Simulation summary

PET-OMat-S (machine-learned potential) predicts that Cu2TiSeTe2 (Cmc21) (-1.5% uniaxial strain along [010]) has a volume of 21.2 Å³ per atom.